Within r²SCAN, BiMgZnVO6 [P21/m] is found to have a net magnetic moment of 0.00 μB/atom.

Within r²SCAN, AlCo₂Si₂ [P3̄m1] is found to have a shear modulus of 113 GPa and a Young's modulus of 285 GPa.

Within HSE, CuHSiSr₂ [P6₃/mmc] is found to have a computed band gap of 0.00 eV.

Within r²SCAN, Zr5ZnSn3 [Cmcm] is found to have a mean energy of a set of vacancies of 1.15 eV.

Within r²SCAN, AlO₃Rh [P6₃/mmc] is found to have an electronic permittivity by r2SCAN of 5.81.

Within r²SCAN, BiO₆Ti₃ [P1̄] is found to have a formation energy of -2.91 eV/atom.

Within r²SCAN, SrIn2Pb4 [P-1] is found to have a net magnetic moment of 0.00 μB/atom.

La₂N₆V₂Zr [I4/mmm] was studied in r²SCAN, where its volume equals 12.6 Å³/atom.

Within r2SCAN+rVV10, Al₃Ru₈Sn₂Ta₃ [R3̄m] is found to have a bulk modulus of 250 GPa.

KPtSr₂YZn₃ [P3m1] was studied in r2SCAN+rVV10, where its net magnetic moment equals 0.00 μB/atom.

Within HSE, HfNb₂O₆ [P4₂/mnm] is found to have a computed least direct gap of 1.17 eV.

Ta₂WZn₂ [I4/mmm] was studied in r²SCAN, where its formation energy equals 0.11 eV/atom.

AlMn₉ [P4/mmm] was studied in r²SCAN, where its density equals 5.85 g/cm³, its energy above competing phases equals 21 meV/atom, its cohesive energy equals 3.32 eV/atom and its states at Fermi level equals 0.69 per eV per atom.

Within r²SCAN, ZrTaIr2SnSb [P-4m2] is found to have a density of 12.13 g/cm³, an energy above competing phases of 15 meV/atom and a cohesive energy of 6.47 eV/atom.

Within r²SCAN, AuIn₁₅O₅₆Sn₁₆ [R3̄m] is found to have a net magnetic moment of 0.00 μB/atom.

InNa₅O₄ [Pmmn] was studied in HSE, where its computed least direct gap equals 3.31 eV, its density equals 3.19 g/cm³ and its energy above competing phases equals -16 meV/atom.

Be₂C₂Si [P4̄m2] was studied in r²SCAN, where its volume equals 8.7 Å³/atom.

B₆Ba₈N₁₂Zn(111) surface [Fd3̄m] was studied in r²SCAN (remark: perhaps lowered by a distortion), where its surface energy equals 0.72 J/m2.

Within PET-MAD, on structures that it relaxed and DFT didn't, La₄O₇Pd(100) surface [C2/m] (remark: on (100), next to La and O) is found to have a barrier to splitting gaseous H2 by a learned potential, which relaxed the structures of 0.12 eV, a barrier to splitting adsorbed H2 by a learned potential, which relaxed the structures of 0.27 eV, a transition-state energy for splitting H2 by a learned potential, which relaxed the structures of 0.12 eV and an energy of H2's fragments side by side by a learned potential, which relaxed the structures of -0.76 eV.

N₄₀Si₈Ta₂₇WZn [R3m] was studied in r²SCAN, where its energy above competing phases equals 60 meV/atom.

InLiTe [R3̄m] was studied in r2SCAN+rVV10, where its formation energy equals -0.68 eV/atom.

Within r2SCAN+rVV10, AsHfPSc [P4/nmm] is found to have a formation energy of -1.49 eV/atom.

CaLaMgO₆Ta [Pc] was studied in r²SCAN, where its depth of the self-trapped electron's level equals 1.84 eV, its electron self-trapping energy equals 0.72 eV and its depth of the level of an electron self-trapped on Ta equals 1.84 eV.

ordered Mg₀.₅Hg₀.₂₅Zn₀.₂₅Te [I4̄2m] was studied in r2SCAN+rVV10, where its net magnetic moment equals 0.00 μB/atom.